Q: What does r2SCAN+rVV10 give for the band of the torsion of OH bonded to Si (mixed with the bend of OH bonded to Hf; one mode per cell) at the reacting site after the step O-Hf(C5H5)(NMe2)(OH)* + H2O → O-Hf(C5H5)(OH)2* + HNMe2 (earlier: HfCp(NMe2)3 binds at O-H and loses NMe2 as HNMe2, then H2O replaces the grafted group's NMe2 with OH, releasing HNMe2) on (101) surface of α-cristobalite SiO2 with 4.9 Q³ silanols/nm² (computational cell 1.6 nm² in area) (remark: not checked against measurements; the product may have lower forms)?
A: The infrared intensity per cell for polarization perpendicular to the surface is 8.2 km/mol.

Q: What does r²SCAN give for wz-CdS (P6_3mc) with Al substituting on 6.25% of the Cd sites, 1.2×10²¹ cm⁻³ (without spin-orbit coupling, r2SCAN+rVV10 cell size and shape kept as before doping, periodically spaced neutral dopants) (remark: the same calculation in HSE06 missed its lab check)?
A: The optical band gap widening of the undoped host with the same number of electrons in the rigid-band model is 1.576 eV, the optical mass for the same number of electrons added to the frozen bands of the undoped host is 0.508 mₑ and the unscreened plasma energy Ep for an equal density of conduction electrons in the frozen band structure of the undoped crystal is 1.84 eV.